First-principles data

We ran revTPSS on PtGeSTe [R3m, rhombohedral] and found that its DOS near E_F (about ±0.2 eV) is 0.515 states/eV per atom and its average Fermi velocity is 8.292 10⁵ m/s.
In experiments on InSb (F-43m), the density is 5.77 g/cm³ (300 K). We ran r²SCAN on rock-salt InSb [Fm-3m] and found that its crystallographic density D_x is 6.965 g/cm³, its mean distance to the closest neighbouring atom is 3.044 Å, its cell parameter a is 6.088 Å and its shortest interatomic distance involving In is 3.044 Å.
We ran PBE+D3(BJ) on TiZr2TaSe8 [C2/m, monoclinic] ((100) in-plane biaxial strain of +1.5%) (remark: doubtful: the average over energy may be far from the value at the Fermi level itself, and can even change the other way) and found that its DOS near E_F (about ±0.4 eV) is 0.358 states/eV per atom.
We ran PBEsol on Fe2NiPtB4 [Pm] and found that its net spin moment is 0.04 Bohr magnetons per atom.